| Crystal | Space group | Theory | Energy relative to the rutile structure [meV/atom] |
|---|---|---|---|
| ruthenium oxide | I41/amd | MACE-MPA-0 (machine-learned potential) | 179.0 |